First-principles data

HfRh6Ga (P4/mmm), neutral Rh-on-Hf antisite, 32-atom cell, from the pure elements by GGA-PBEsol -> formation energy 3.05 eV
SrMgPdGe2 (I-4m2), In substituting for Pd, 1 in 5 by HSE -> DOS near EF (about ±0.4 eV) 0.223 states/eV per atom